reduced-density amorphous InGaZnO4 (ρ = 4.75 g cm⁻³), O atom (neighbours Ga at 1.87 Å (which has 5 O), Ga at 1.87 Å (4 O), Ga at 1.96 Å (5 O)), melt-quench model no. 7, without defects by r2SCAN ΔSCF (remark: not checked against measurements; a learned potential made the glass) -> core-level O 1s binding-energy shift (relative to its element's mean in the defect-free film) 0.52 eV